BaI2O6 (space group C2/c), substitutional N impurity at the O site (site 3 of 3), substituted fraction x = 1/24
functional: PBEsol
energy of substitution: 4.81 eV

rock-salt InAs (space group Fm-3m), substitutional Mo impurity at the In site, substituted fraction x = 1/16
functional: LDA
remark: doubtful: it includes the strain energy of another functional's geometry
energy of substitution: 0.70 eV

Nb6CN2 (space group P312), F substituting for N (site 2 of 2), 1 in 6
functional: r²SCAN
energy of substitution: 1.62 eV

tetragonal InTe (space group I4/mcm), Hf substituting for In (10-fold site), 1 in 16
functional: PBEsol
remark: doubtful: the cell's symmetry or starting geometry may have kept it from a lower structure
energy of substitution: 0.15 eV

CaZn2GaAl (space group I-4m2), substitutional In impurity at the Zn site, substituted fraction x = 1/10
functional: BEEF-vdW
remark: doubtful: it includes the strain energy of another functional's geometry
energy of substitution: 0.41 eV

TiVFeCo (space group F-43m), substitutional Zr impurity at the Ti site, substituted fraction x = 1/8
functional: PBEsol
energy of substitution: 0.78 eV

stannite Cu2HgSnTe4, substitutional Ca impurity at the Cu site, substituted fraction x = 1/8
functional: PBEsol
energy of substitution: -1.78 eV

Mg2Zn6S5Se3 (space group P3m1), substitutional Al impurity at the Zn site (site 3 of 6), substituted fraction x = 1/18
functional: SevenNet-0 (machine-learned potential)
energy of substitution: -0.35 eV

perovskite YGaO3 (space group Pnma), Sr substituting for Y, 1 in 8
functional: r2SCAN+rVV10
energy of substitution: 4.70 eV

β-MoGe2 (space group I4/mmm), Zn substituting for Ge, 1 in 18
functional: r²SCAN
energy of substitution: 0.36 eV

Hf2CSn (space group R-3m), V substituting for Hf, 1 in 14
functional: HSE06
energy of substitution: 1.30 eV

BaCaMg (space group I4mm), substitutional Zn impurity at the Mg site, substituted fraction x = 1/9
functional: PET-OMat-S (machine-learned potential)
energy of substitution: -0.24 eV

HgZnTe2 (space group P3m1), substitutional Sb impurity at the Te site (next to 4 Hg), substituted fraction x = 1/16
functional: HSE06
energy of substitution: 1.07 eV

CaSn2O4 (space group Imma), Ga substituting for Sn (6-fold site), 1 in 8
functional: r²SCAN
energy of substitution: 0.20 eV

Ag2O3 (space group Fdd2), substitutional In impurity at the Ag site, substituted fraction x = 1/12
functional: BLYP
energy of substitution: -3.40 eV

Y4SiPTe2 (space group P2/m), substitutional As impurity at the Si site, substituted fraction x = 1/4
functional: r2SCAN+SOC
remark: doubtful: it includes the strain energy of another functional's geometry
energy of substitution: -1.80 eV

beta-Nb2C, substitutional Ti impurity at the Nb site, substituted fraction x = 1/18
functional: MS1
remark: doubtful: it includes the strain energy of another functional's geometry
energy of substitution: -0.10 eV

ZrPdSi (space group Pnma), substitutional As impurity at the Si site, substituted fraction x = 1/8
functional: SevenNet-l3i5 (machine-learned potential)
energy of substitution: -0.11 eV

antiperovskite Ni3ZnC, substitutional Si impurity at the C site, substituted fraction x = 1/8
functional: PBEsol
energy of substitution: 0.57 eV

Tl4ZrS4 (space group C2/m), substitutional O impurity at the S site (2-fold site), substituted fraction x = 1/12
functional: MACE-MPA-0 (machine-learned potential)
remark: doubtful: it includes the strain energy of another functional's geometry
energy of substitution: -2.18 eV

WMoTe4, substitutional Ta impurity at the W site in a sheet, substituted fraction x = 1/6
functional: LDA
remark: doubtful: it includes the strain energy of another functional's geometry
energy of substitution: -0.60 eV

Ba3Cu4P4 (space group P-3m1), substitutional B impurity at the P site (3-fold site), substituted fraction x = 1/12
functional: r2SCAN+SOC
energy of substitution: 4.09 eV

TaWS4 (space group Pmmn), substitutional vanadium impurity at the Ta site, substituted fraction x = 1/4
functional: HSE06+D3(BJ)
remark: doubtful: it includes the strain energy of another functional's geometry
energy of substitution: 0.79 eV

Ba4ScBi3O12 (space group Im-3m), substitutional Fe impurity at the Bi site, substituted fraction x = 1/6
functional: PBEsol
energy of substitution: -0.62 eV